We ran optB88-vdW//r2SCAN+rVV10 on the reaction Ru(dmbd)(CO)3 → Ru(dmbd)(CO)2* + CO* (Ru(dmbd)(CO)3 = tricarbonyl(2,3-dimethylbutadiene)ruthenium) at a full inhibitor layer of trimethoxy(propyl)silane (bound by Si(nPr)(OMe)3 → SiC5H13O2* + CH3O*; 1.7 per nm²) on bare TiN(100) (1.78 nm² cell) (remark: not checked against measurements; an unconfirmed saddle; its electronic state is in doubt) and found that its ETS − EIS, with the adsorbed state as initial state (IS) is 1.50 eV. When the dissociation of adsorbed CN into C and N adatoms on Ir(111) with 3.9 preadsorbed C atoms per nm² (surface cell area 1.03 nm²) is calculated with RPBE//rev-vdW-DF2 (remark: not checked against measurements; the search may have missed a lower arrangement of the layer), the ΔEr (each adsorbed species calculated separately) is 0.82 eV.